r²SCAN+rVV10//rev-vdW-DF2 gives the elementary step HCOOH* → CHOH* + O* on Mo(110) precovered with 2.3 cyclopentadienyl groups per nm² (1.75 nm² of surface per periodic cell) (remark: the same calculation in rev-vdW-DF2 missed its lab check on clean surfaces' barriers; the barrier may be too high, as the path starts above the reactants' lowest state) a forward activation barrier from the adsorbed reactant of 0.50 eV and a reverse activation energy relative to the separately adsorbed products of 1.87 eV.
rev-vdW-DF2 gives the reaction Ru(dmpd)* → Ru(CH3C(CH2)CHC(CH2)CH2)* + H* on Ru(10-15) (dmpd: 2,4-dimethylpentadienyl) (remark: this method missed its lab check) a forward activation barrier from the adsorbed reactant of 0.59 eV.